formula  space group  system  functional  remark  computed energy band gap [eV]
Fe$_{3}$IrSi$_{4}$  No. 146  -  HSE06  -  0.00
Cu$_{3}$AuS$_{2}$  No. 155  [0001] axis strained by +4.5%, remaining dimensions unchanged  N12-SX  -  2.12
TaPd$_{2}$Au  No. 139  -  r2SCAN  -  0.00
Pd$_{2}$BiTe  No. 187  -  MS-PBEl  -  0.00
Co$_{2}$Ag$_{3}$Ir$_{3}$  No. 38  at the lattice parameters of Co$_{2}$Ag$_{3}$Cu$_{3}$  HSE03  -  0.00
KUCuS$_{3}$  No. 63  under uniaxial strain of +1.5% in the [001] direction  HSE06  doubtful  2.18
indium monoxide  No. 92  -  HSE06  -  3.51
Ga$_{3}$Al$_{2}$N$_{4}$P  No. 160  under 6 GPa pressure  r2SCAN  -  0.00